Simulation summary

## W-substitutional Te in freestanding ML 2H-WTe2
rev-vdW-DF2 results
remark: such values missed their lab check
double acceptor level (2-/-) above E_v: 1.30 eV
double acceptor level (2-/-) below E_c: -0.20 eV
charge-state transition energy E(-1/-2) on the absolute vacuum scale: -3.60 eV

## slab model of the monoclinic ZrO2 (100) surface (P21/c, free-standing, 3 cation layers), adsorbate-free
r²SCAN+rVV10 results
remark: not checked against measurements
surface stress component parallel to the 5.23 Å lattice vector (positive = tensile): 1.90 N/m
surface stress σ_s perpendicular to the 5.23 Å cell vector (negative if compressive): -1.38 N/m
surface shear stress magnitude along the 5.23 Å cell vector: 0.00 N/m

## the aqueous cleavage of the Ga-P bond of Ga(OH)2(H2O)-PH2 (a cluster model of GaP) by water, 2 further explicit waters, in pure water, hydrolysis
PBE0-D3(BJ)/SMD//B3LYP-D4 results
remark: this method missed its lab check; the change with temperature is unreliable; the metal has fewer neighbors than in many solids, so may react far more easily than its film; the metal may hold too few waters; ωB97M-V's barriers on metals are below measured ones
decadic logarithm of the Eyring–Polanyi rate per bond in s⁻¹ at 80 °C in neat water: 4.2
decadic logarithm of the Eyring–Polanyi rate per bond in s⁻¹ at 160 °C in neat water: 4.3

## single gas-phase pair of neutral V and Zn atoms, lowest-lying electronic state obtained
scalar-relativistic r²SCAN results
energy separation of the two lowest-lying electronic configurations found at an internuclear distance of 1 Å: 0.27 eV
energy separation of the two lowest-lying electronic configurations found at an internuclear distance of 1.1 Å: 0.16 eV
energy separation of the two lowest-lying electronic configurations found at an internuclear distance of 1.2 Å: 0.20 eV
energy separation of the two lowest-lying electronic configurations found at an internuclear distance of 1.3 Å: 0.33 eV
energy separation of the two lowest-lying electronic configurations found at an internuclear distance of 1.4 Å: 0.53 eV
energy separation of the two lowest-lying electronic configurations found at an internuclear distance of 1.5 Å: 0.67 eV